Calculated properties

According to DFT (r2SCAN), the (001) surface of Mg2Sc2Zr in I4/mmm (11.0 Å film) has a mean distance to the closest neighbouring atom of 3.186 Å, a separation of the film's two opposite outermost atomic planes of 8.792 Å and a separation of the closest pair of atoms of 3.184 Å.